First-principles data

Sr3Sc2O6 (space group I4/mmm, no. 139) | optPBE-vdW | formation energy from the elements: -3.37 eV per atom
Pt5PdGe2Si (space group Amm2, no. 38) | HSE06 | volume per atom: 14.9 A^3/atom
Mn2Fe2Ni (space group I4mm) | PBEsol (remark: doubtful) | formation energy from the elements: 0.01 eV per atom
Sr2AuN (space group R-3m) | mTASK (remark: doubtful) | hole effective mass (harmonic mean over directions): 2.233 m_0
Sc2AuAl3 (space group R-3m, no. 166) | HSE06 (remark: doubtful: it includes the strain energy of another functional's geometry) | formation energy from the elements: -0.65 eV per atom
Ru2Cu (space group P-6m2, no. 187), on the lattice of Ru2Rh | LDA | density of states within about 0.2 eV of the Fermi energy: 0.919 states/eV per atom | largest atomic spin magnetic moment: 0.000 Bohr magnetons | spin polarisation near the Fermi level: -0.14 %
Li7Zn (space group Fm-3m, no. 225) | LDA | density of states within about 0.2 eV of the Fermi energy: 0.492 states/eV per atom
Cs4SeTe (space group P4/mmm) | PET-MAD-S 1.6 (machine-learned potential) | elastic stiffness coefficient c44: 2.12 GPa | isotropic Poisson ratio (VRH): 0.350 | aggregate compressional wave velocity VP: 2.129 km/s | transverse elastic wave velocity in the polycrystal: 1.024 km/s | Debye temperature ΘD from the average sound velocity: 90.27 K
Li2TiN2 (space group P-3m1, no. 164) | DD-RSH-CAM | computed band gap Eg: 2.21 eV
Ta8CuRuRh2 (space group I4/mmm, no. 139) | SOGGA11 | density of states within about 0.4 eV of the Fermi energy: 0.920 states/eV per atom
CuGaS2 (copper gallium sulfide) (space group P-4m2, no. 115), on the lattice of CuGaSe2 | GW (G0W0 from r2SCAN) | computed smallest direct gap: 0.515 eV; vs expt.: unstrained CuGaS2 (chalcopyrite, I-42d): band gap 2.38 eV (298 K)
Pd3SnSe5 (space group R3, no. 146) | HSE06 | density of states within about 0.2 eV of the Fermi energy: 0.291 states/eV per atom
Zr2S (space group P63/mmc), -1.5% uniaxial strain along [0001] | WC | density of states within about 0.2 eV of the Fermi energy: 0.399 states/eV per atom
Mg3NbIr4 (space group P4/mmm, no. 123) | PBEsol+SOC (remark: doubtful: it includes the strain energy of another functional's geometry) | formation energy from the elements: -0.43 eV per atom
MnCoPtNi (space group Pmmm, no. 47), +1.5% biaxial strain in the (001) plane, other dimensions held | PBEsol (remark: without LO-TO splitting) | top zone-centre optical mode: 250 cm⁻¹
Zr2TiHfN4 (space group P3m1, no. 156) | r2SCAN | ρph(300 K) in the ab plane: 39.16 micro-ohm cm | ρc (phonon-limited, 300 K): 13.36 micro-ohm cm | electron-phonon mass enhancement parameter λ: 0.439 | electronic MFP λe (T = 300 K): 6.869 nm
dhcp palladium (space group P6_3/mmc, no. 194) | LDA+SOC (remark: without LO-TO splitting) | top zone-centre optical mode: 240 cm⁻¹
Hf2ZrVN4 (space group P4mm, no. 99), on the lattice of Hf2ZrTiN4 | PBEsol | density of states within about 0.2 eV of the Fermi energy: 0.498 states/eV per atom | spin polarisation near the Fermi level: 26.85 % | largest atomic spin magnetic moment: 0.998 Bohr magnetons
LaSc3 (space group Cmmm) | HSE06 | volume per atom: 27.9 A^3/atom
ordered Ga0.625In0.375N (space group P3m1, no. 156) | r2SCAN+rVV10 | electron effective mass m*: 0.11 m_0
CoAuP (space group P4/nmm, no. 129) | r2SCAN+rVV10 | formation energy from the elements: -0.06 eV per atom
CuPt-ordered Ga0.5Al0.5As, -1.5% biaxial strain in the (0001) plane | HSE06 | computed band gap Eg: 1.86 eV
HfV3C2N2 (space group P3m1, no. 156) | MACE-MPA-0 (machine-learned potential) | volume per atom: 10.0 A^3/atom
SrAgAuGe2 (space group I-4m2, no. 119) | HSE06 | formation energy from the elements: -0.42 eV per atom